crystal  symmetry  system  theory  remark  result
ordered Ta0.2Nb0.8  I4/m  titanium at the tantalum position, 1-in-5 replacement  GGA-PBEsol  -  mean density of states in a window of roughly ±0.4 eV centred on EF 1.401 states/eV per atom
ordered WTe1.5S0.5  Cm  -  r2SCAN+rVV10  -  volumetric mass density 9.036 g/cm³; mean nearest-neighbour distance 2.564 Å; a 28.67 Å; lattice constant b 3.441 Å; c 5.946 Å; conventional unit cell angle β 101.2 °
ordered SnS0.5Se0.5  Pmc21  two-dimensional crystal, 1L nanosheet  HSE06@PBE  -  electron affinity (EA) 3.06 eV
Nb2O2F3  C2/c  (001)-oriented surface, t_film = 10.7 Å  SOGGA  -  E_vac − E_VBM 4.25 eV
ZrTe2  C2/m  (010)-oriented surface, t_film = 5.8 Å  optB88-vdW  -  mean density of states in a window of roughly ±0.2 eV centred on EF 0.520 states/eV per atom
Sr2Pd4CuSi3  P-4m2  Sb substituting for Si (4-fold site), 1 in 12  HSE  -  mean density of states in a window of roughly ±0.4 eV centred on EF 0.407 states/eV per atom
ordered Mn2CoSi0.25Ge0.75  P-43m  -  GGA-PBEsol  -  cell volume per atom 11.1 Å3/atom
CaMgSi2P4  I-4  (100) surface, 9.5 Å film  HSE  -  calculated minimum vertical band gap 1.319 eV
CsSnSb  P63mc  tellurium at the antimony position, 1-in-8 replacement  PBEsol+D3(BJ)  doubtful: it includes the strain energy of another functional's geometry  substitution energy E_sub -0.01 eV
ZrCoC  P-62m  -  r2SCAN+rVV10  -  cell volume per atom 11.3 Å3/atom
Na2HgSnSe4  I-4  (100) surface, 10.1 Å film  TM  -  electron affinity (EA) 3.56 eV
Pb3CdS2Se2  R-3m  (10-10)-oriented surface, t_film = 6.0 Å  DFT-LDA  -  calculated electronic band gap 0.35 eV